Compound; Space group; Theory; Result; measured
Sr₂FeO₂(BO₃); P4̄2₁m; r2SCAN+U; heat of formation -2.73 eV per atom; -
Na2TiTeO6; R-3; r²SCAN; "crystal density 4.26 g cm⁻³; energy above the convex hull of competing phases -39 meV/atom; energy of cohesion 4.74 eV per atom"; -
iron fluoride (Fe₂F₇); I4/mmm; r2SCAN+U; average volume per atom 12.7 Å³/atom; -
Mg(OH)Cl; R3m; rev-vdW-DF2; heat of formation -1.94 eV per atom; Mg(OH)Cl (phase not stated): formation enthalpy -191.3 kcal/mol (298 K)